| compound | system | functional | remark | ⟨Z*$_{aa}$⟩ of Sr [e] | mean Born effective charge Z*$_{bb}$ of Sr [e] | Born effective charge along c averaged over all Sr ions [e] | ⟨Z*$_{aa}$⟩ of K [e] | mean Born effective charge Z*$_{bb}$ of K [e] | Born effective charge along c averaged over all K ions [e] |
|---|---|---|---|---|---|---|---|---|---|
| K_Sr–V_O co-doped perovskite SrZrO$_3$ (2 K_Sr and 1 V_O in 8 formula units) | lowest-energy configuration found, zero stress, space group Pm, pseudocubic axes with a ≤ b ≤ c | PBEsol on r²SCAN+rVV10 geometries | not checked against measurements | 2.40 | 2.52 | 2.53 | 1.24 | 1.14 | 1.17 |